* B2 RhZn(110) surface: RPA, on RPBE's structures adsorption energy of OH in the random phase approximation 0.11 eV
* ZnMoTeO6(001) surface [P2_12_12], sites: 1: RPA, on RPBE's structures adsorption energy of OH in the random phase approximation 2.12 eV
* Rh2AuZn2(001) surface [Pmma], sites: 1: RPA, on RPBE's structures adsorption energy of OH in the random phase approximation 1.16 eV
* HfCu2As2(0001) surface [P-3m1], sites: 1: RPA, on RPBE's structures adsorption energy of OH in the random phase approximation 1.29 eV
* ordered PtIn0.5Ga0.5(001) surface [Pmmn]: RPA, on RPBE's structures adsorption energy of OH in the random phase approximation 0.07 eV